When the gas-phase reaction MoHF3 → MoF2 + HF is calculated with r2SCAN-D4//PBE0-D3(BJ) (remark: not checked against measurements; the products need a change of spin), the ΔH‡_298K for a single step is 288.2 kJ/mol. We ran PBE0-D3(BJ) on the gas-phase reaction ZnMeEt → ZnHMe + C2H4 (remark: not checked against measurements) and found that its ΔH‡_298K for a single step is 189.0 kJ/mol and its single-step entropy of the transition state relative to the reactants at 298 K and 1 bar is -7 J/(mol K). When the gas-phase reaction CoCp(CO) + Si(OH)(NH2)3 → CoH(OSi(NH2)3)Cp(CO) (second reactant: a molecular model of a silanol on nitride; surface modeled: silicon nitride) is calculated with PW6B95-D3(BJ)//ωB97X-D3(BJ) (remark: not checked against measurements), the ΔH‡(298 K) relative to separated reactants on the triplet surface is 117.7 kJ/mol. When the gas-phase reaction InCl2(OEt) → InHCl2 + MeCHO is calculated with r2SCAN-D4//PBE0-D3(BJ) (remark: not checked against measurements), the ΔH‡_298K for a single step is 106.4 kJ/mol. When the gas-phase reaction SiI3CH2CHCH2 → SiI2CHCHCH2 + HI is calculated with ωB97M-V//PBE0-D3(BJ) (remark: this method missed its lab check on main-group barriers), the activation enthalpy ΔH‡ at 298 K, one step is 301.5 kJ/mol. We ran ωB97M-V//PBE0-D3(BJ) on the gas-phase reaction MoO2(acac)2 → MoO2(CH3C(O)CHC(CH2)O) + Hacac (Hacac: acetylacetone (enol), acac: acetylacetonate) (remark: this method missed its lab check on main-group barriers; the saddle lies below the separated products) and found that its activation enthalpy ΔH‡ at 298 K, one step is 174.0 kJ/mol. When the formation of OsO2(NH2O)(OH) from OsO4 and NH3 via gas-phase addition is calculated with ωB97M-V//ωB97X-D3(BJ) (remark: not checked against measurements), the 298 K activation enthalpy for the singlet channel measured from the separated-reactant asymptote is 153.9 kJ/mol. When the gas-phase reaction Si(NMe2)3(NiPr2) → Si(NHiPr)(NMe2)3 + propene is calculated with PBE0-D3(BJ) (remark: not checked against measurements), the ΔH‡_298K for a single step is 285.7 kJ/mol and the single-step entropy of the transition state relative to the reactants at 298 K and 1 bar is -6 J/(mol K). We ran ωB97M-V//PBE0-D3(BJ) on the gas-phase reaction BiH2(SH) → BiH + H2S (remark: not checked against measurements; the products need a change of spin) and found that its ΔH‡_298K for a single step is 125.0 kJ/mol, its activation Gibbs energy ΔG‡ at 298 K and 1 bar for a single step is 125 kJ/mol, its activation Gibbs energy ΔG‡ at 500 K and 1 bar for a single step is 125 kJ/mol and its activation Gibbs energy ΔG‡ at 700 K and 1 bar for a single step is 125 kJ/mol. We ran ωB97M(2)//PBE0-D3(BJ) on the gas-phase reaction cyclo[CH2CH2CH2CHCH] → CpH + H2 (remark: the same calculation in ωB97M-V missed its lab check on main-group barriers) and found that its activation enthalpy ΔH‡ at 298 K, one step is 244.7 kJ/mol. We ran PBE0-D3(BJ)//ωB97X-D3(BJ) (ωB97X-V for some structures) on the gas-phase oxidative addition Ru(PhEt) + NH3 → RuH(PhEt)(NH2) (PhEt: ethylbenzene) (remark: the same calculation in ωB97M-V missed its lab check on activation energies) and found that its ΔH‡(298 K) relative to separated reactants on the triplet surface is 3.4 kJ/mol. We ran PBE0-D3(BJ)//ωB97X-D3(BJ) on the gas-phase reaction TiCl4 + cyclo[CH2SiH2CH2SiH2] → Ti(CH2SiH2CH2SiH2Cl)Cl3 (second reactant: a molecular model of a carbosilane ring of two Si; surface modeled: a low-k organosilicate) (remark: not checked against measurements; another of the model's groups binds in the highest saddle, which may lie too low) and found that its 298 K activation enthalpy for the singlet channel measured from the separated-reactant asymptote is 114.8 kJ/mol. When the gas-phase oxidative addition PtCl2(CO) + Si2H6 → Pt(SiH3)2Cl2(CO) is calculated with PBE0-D3(BJ)//ωB97X-D3(BJ) (remark: the same calculation in ωB97M-V missed its lab check on activation energies), the 298 K activation enthalpy for the singlet channel measured from the separated-reactant asymptote is -82.0 kJ/mol. When the oxidative addition reaction IrH(CO)3 + H2O → IrH2(OH)(CO)3 in the gas phase is calculated with r2SCAN-D4//ωB97X-D3(BJ) (remark: the same calculation in ωB97M-V missed its lab check on activation energies), the 298 K activation enthalpy for the singlet channel measured from the separated-reactant asymptote is 116.2 kJ/mol. We ran ωB97M(2)//ωB97M-V on the gas-phase reaction BH2(OMe) → BH3 + HCHO (remark: not checked against measurements; the saddle lies below the separated products) and found that its ΔH‡_298K for a single step is 237.1 kJ/mol. When the gas-phase reaction Sn(Me-amd)2 + H2O → Sn(OH)(Me-amd) + HMe-amd (Me-amd: N,N'-dimethylacetamidinato) is calculated with ωB97M-V//PBE0-D3(BJ) (remark: not checked against measurements; the saddle lies below the separated products; the reactants first form a complex; the barrier from the reactants' complex may be much higher), the HTS − ΣH(separated reactants) at 298 K, one step is -20.8 kJ/mol, the ΔG^‡ at 298 K, 1 bar for one step, referenced to isolated reactants is 31 kJ/mol, the ΔG^‡ at 500 K, 1 bar for one step, referenced to isolated reactants is 65 kJ/mol and the ΔG^‡ at 700 K, 1 bar for one step, referenced to isolated reactants is 99 kJ/mol. We ran r2SCAN-D4//PBE0-D3(BJ) on the gas-phase reaction Pb(OEt)2 → PbH(OEt) + MeCHO (remark: not checked against measurements; the saddle lies below the separated products) and found that its ΔH‡_298K for a single step is 98.6 kJ/mol. When the gas-phase reaction Ti(NMe2)4 → TiH(NMe2)3 + MeN=CH2 is calculated with ωB97M-V//PBE0-D3(BJ) (remark: not checked against measurements), the ΔH‡_298K for a single step is 196.7 kJ/mol, the activation Gibbs energy ΔG‡ at 298 K and 1 bar for a single step is 200 kJ/mol, the activation Gibbs energy ΔG‡ at 500 K and 1 bar for a single step is 201 kJ/mol and the activation Gibbs energy ΔG‡ at 700 K and 1 bar for a single step is 201 kJ/mol. We ran PW6B95-D3(BJ)//ωB97X-D3(BJ) on the gas-phase addition MoO2Br2 + H2 → Mo(OH)2Br2 (remark: not checked against measurements) and found that its 298 K activation enthalpy for the singlet channel measured from the separated-reactant asymptote is 208.5 kJ/mol. When the gas-phase reaction Zr(OiPr)4 + NH3 → Zr(NH2)(OiPr)3 + iPrOH is calculated with PBE0-D3(BJ) (remark: not checked against measurements; the saddle lies below the separated products; the barrier from the reactants' complex may be much higher), the HTS − ΣH(separated reactants) at 298 K, one step is 32.8 kJ/mol and the entropy of the transition state relative to the separated reactants at 298 K and 1 bar, single step is -184 J/(mol K). When the gas-phase reaction Si(CH3)3(OC(CF3)(CHC(CF3)(O))) → Si(CH3)3(OH) + CF3CCC(CF3)O is calculated with PBE0-D3(BJ) (remark: the same calculation in ωB97M-V missed its lab check on main-group barriers), the activation enthalpy ΔH‡ at 298 K, one step is 305.2 kJ/mol and the entropy change on activation at 298 K and 1 bar, one step is 2 J/(mol K). We ran CCSD(T)//PBE0-D3(BJ) on the gas-phase reaction Rh(C5Me5)(CO)2 + NH3 → Rh(NH2)(CO)2 + C5Me5H (remark: not checked against measurements; the saddle lies below the separated products; the barrier from the reactants' complex may be much higher) and found that its HTS − ΣH(separated reactants) at 298 K, one step is 149.4 kJ/mol. When the gas-phase reaction Mn(MeCp)(CO)3 + HF → MnF(CO)3 + MeCpH is calculated with ωB97M-V//PBE0-D3(BJ) (remark: not checked against measurements; the saddle lies below the separated products; unsure, as CCSD(T) disagrees; the barrier from the reactants' complex may be much higher), the HTS − ΣH(separated reactants) at 298 K, one step is 155.5 kJ/mol, the ΔG^‡ at 298 K, 1 bar for one step, referenced to isolated reactants is 194 kJ/mol, the ΔG^‡ at 500 K, 1 bar for one step, referenced to isolated reactants is 223 kJ/mol and the ΔG^‡ at 700 K, 1 bar for one step, referenced to isolated reactants is 251 kJ/mol. We ran r2SCAN-D4//PBE0-D3(BJ) on the gas-phase reaction TiCp(NMe2)3 + H2 → TiH(NMe2)3 + CpH (remark: not checked against measurements) and found that its HTS − ΣH(separated reactants) at 298 K, one step is 177.5 kJ/mol.